First-principles data

crystal & symmetry & method & bulk modulus [GPa] \\
\hline
CdNTa3 & No. 63 & MACE-MPA-0 (machine-learned potential) & 187 \\